{"formula": "orthorhombic ordered In0.5Al0.5As0.5Sb0.5", "sg": "#25", "case": "(100) biaxial strain, ε = -2.4%", "xc": "DFT (r2SCAN)", "energy relative to the unstrained cell [meV/atom]": 12.34, "mean in-plane stress, positive in tension [GPa]": -2.896}